Fe4Co3Pd (P4/mmm) / GGA-PBE / total magnetic moment per atom 2.06 μ_B/atom
BaFe2HfO6 (R3), +1% biaxial strain in the (10-10) plane / GGA-PBE (remark: doubtful) / electron effective mass 7.27 mₑ